First-principles data

Pd2Pt7CuSb2 (palladium platinum copper antimonide) (Cmmm, orthorhombic) by DFT (r2SCAN) -> states at the Fermi level per eV per atom of its element (Pd 4d) 0.33, states at the Fermi level per eV per atom of its element (Pt 5d) 0.79, states at the Fermi level per eV per atom of its element (Cu 3d) 0.21, states at the Fermi level per eV per atom of its element (Sb 5s) 0.081, states at the Fermi level per eV per atom of its element (Sb 5p) 0.29
C8H3Cl2FN2 (P21/c) by r²SCAN+rVV10 shifted to the HSE06 gap -> onset of direct absorption at 1 per μm 3.68 eV, theoretical onset above band gap 0.00 eV, onset of direct absorption at 10 per μm 3.70 eV, direct absorption at 589 nm 0.00 per μm, efficiency of an ideal solar cell 0.5 μm thick by direct absorption 0.6 %
Rb2PbRh3F12 (rubidium lead rhodium fluoride) (R-3m, rhombohedral) by DFT (r2SCAN) -> site moments (Rh) 0.25 μB
AuKPSe2S (C2/m, monoclinic) by r²SCAN+rVV10 shifted to the HSE06 gap -> theoretical onset above band gap 0.22 eV, onset of direct absorption at 10 per μm 3.12 eV, direct absorption at 589 nm 1.5 per μm, efficiency of an ideal solar cell 0.5 μm thick by direct absorption 17.3 %
Rb2TeF6 (I4/m) by DFT (r2SCAN) -> hole mass (in the ab plane) 11 m_e, hole mass (along c) 8.1 m_e
Mg-Zr-Au compound Mg5ZrAu4 (P4/mmm, tetragonal) by DFT (r2SCAN) -> bulk modulus 85 GPa
Y-Mg-Ir compound Y4Mg3Ir (P4/mmm, tetragonal) by DFT (r2SCAN) -> magnetisation 0.030 T, spin polarisation at Fermi level 19 %
Zr5SiBi3 (P63/mcm, hexagonal) by DFT (r2SCAN) -> unscreened plasma energy of free electrons 2.42 eV, least unscreened plasma energy over polarisations 2.03 eV, lowest plasmon 17.07 eV, plasmonic quality −ε1/ε2 at 633 nm 0.07, sunlight absorbed by an opaque piece 43 %, daylight through a 10 nm film 26 %
Ba4As2S (I-42d) by hybrid DFT (HSE06) -> theoretical band gap 1.8 eV
MgNb2O6 (magnesium niobium oxide) (P21/c, monoclinic) by r²SCAN shifted to the HSE06 gap -> refractive index at 589 nm (along b) 2.12, refractive index at 589 nm (at 53° from c) 2.20, refractive index at 589 nm (at 23° from a) 2.28
BaCO3 (C2/m, monoclinic) by DFT (r2SCAN) -> hole mass (along c) 2.3 m_e, hole mass (along b) 2.5 m_e, hole mass (normal to the bc plane) 26 m_e
Ba4Se3S (Pmmm, orthorhombic) by r²SCAN+rVV10 shifted to the HSE06 gap -> refractive index at long wavelengths 2.17, electronic permittivity 4.71, refractive index at 589 nm 2.29, birefringence at long wavelengths 0.001, birefringence at 589 nm 0.001, Abbe number 11
Cu-Au-Al compound CuAu3Al2 (Imma, orthorhombic) by DFT (r2SCAN) -> formation energy -0.3 eV/atom
Ca2Cu4AuGe3 (calcium copper gold germanide) (P-4m2, tetragonal) by DFT (r2SCAN) -> resistivity times mean free path along worst axis 23.4 ×10⁻¹⁶ Ω m²
Na2MnOsO6 (sodium manganese osmium oxide) (I4/m, tetragonal) by r²SCAN+U -> mean Bader basin volume (Na) 7.9 Å³, mean Bader basin volume (Mn) 7.7 Å³, mean Bader basin volume (Os) 9.3 Å³, mean Bader basin volume (O) 12.7 Å³
HfZrSe4 (hafnium zirconium selenide) (C2/m, monoclinic) by r²SCAN+rVV10 -> mean Bader charge (Hf) 2.09 e, mean Bader charge (Zr) 2.04 e, mean Bader charge (Se) -1.03 e
CaMgZn2H8 (calcium magnesium zinc hydride) (P-3, trigonal) by DFT (r2SCAN) -> energy above hull 53 meV/atom, cohesive energy 2.32 eV/atom, density 2.53 g/cm³
BaMn3B4O12 (R32, rhombohedral) by r²SCAN+U -> plasma frequency 0.92 eV, rms Fermi velocity 1.59 ×10⁵ m/s, resistivity times mean free path 96.4 ×10⁻¹⁶ Ω m², lowest plasma frequency 0.80 eV, highest plasma frequency 1.13 eV, resistivity times mean free path along best axis 64.2 ×10⁻¹⁶ Ω m²
Ti-Pt-Cu compound TiPtCu2 (P21/m, monoclinic) by DFT (r2SCAN) -> unscreened plasma energy of free electrons 3.69 eV, least unscreened plasma energy over polarisations 3.37 eV, lowest plasmon 12.51 eV, sunlight absorbed by an opaque piece 44 %, daylight through a 10 nm film 18 %, width of hyperbolic range 0.00 eV
K4SnBr6 (potassium tin bromide) (R-3c, rhombohedral) by r²SCAN+rVV10 shifted to the HSE06 gap -> refractive index at long wavelengths 1.85, electronic permittivity 3.43, refractive index at 589 nm 1.92, birefringence at long wavelengths 0.004, birefringence at 589 nm 0.005, Abbe number 16
Y-Pt-Zn compound Y2PtZn3 (Pmm2, orthorhombic) by DFT (r2SCAN) -> states at the Fermi level per eV per atom of its element (Y 4d) 0.90, states at the Fermi level per eV per atom of its element (Pt 5d) 0.15, states at the Fermi level per eV per atom of its element (Zn 3d) 0.009
Ti-V-Mn compound Ti2V3Mn (R-3m, rhombohedral) by DFT (r2SCAN) -> mean Bader charge (Ti) 1.11 e, mean Bader charge (V) -0.20 e, mean Bader charge (Mn) -1.62 e
Mg-Ni-Ag compound Mg2NiAg (P4/mmm, tetragonal) by DFT (r2SCAN) -> states at the Fermi level per eV per atom of its element (Ni 3d) 0.40, states at the Fermi level per eV per atom of its element (Ag 4d) 0.030
Ti-Cu-Zn compound Ti4CuZn (P4/mmm, tetragonal) by DFT (r2SCAN) -> resistivity times mean free path along worst axis 22.9 ×10⁻¹⁶ Ω m²
KCaBeBr5 (potassium calcium beryllium bromide) (C2/c, monoclinic) by r²SCAN+rVV10 -> electron mass (along b) 0.41 m_e, electron mass (at 14° from the normal to the ab plane) 0.47 m_e, electron mass (at 14° from a) 0.51 m_e
SrSnAs2O8 (P-3, trigonal) by DFT (r2SCAN) -> electron mass (in the ab plane) 0.45 m_e, electron mass (along c) 0.46 m_e
Sr3Mg2Ag4 (C2/m) by DFT (r2SCAN) -> mean Bader basin volume (Sr) 23.1 Å³, mean Bader basin volume (Mg) 14.2 Å³, mean Bader basin volume (Ag) 38.6 Å³
Ag-Zn-Al compound Ag2ZnAl (P4/mmm, tetragonal) by DFT (r2SCAN) -> mean interband ε2 from 800 to 2500 nm 14
Mg-Pt compound MgPt5 (Cmmm, orthorhombic) by DFT (r2SCAN) -> states at the Fermi level 0.74 per eV per atom
monoclinic AgSCN by DFT (r2SCAN) -> electrons per atom (filled shells, S 3p) 4.3, band centre from the valence band top (filled shells, S 3p) -3.56 eV
Ca-Pd-Zn compound Ca2Pd4Zn5 (Fmmm, orthorhombic) by DFT (r2SCAN) -> shear modulus 34.0 GPa, Young's modulus 90.1 GPa, Poisson ratio 0.33, density 6.86 g/cm³, hydrostatic bulk modulus 83.9 GPa, universal anisotropy index 0.31
MgMnIn4S8 (R3m) by r²SCAN shifted to the HSE06 gap -> refractive index at long wavelengths 2.45, electronic permittivity 6.00, refractive index at 589 nm 2.61, birefringence at long wavelengths 0.032, birefringence at 589 nm 0.046, onset of direct absorption at 1 per μm 2.43 eV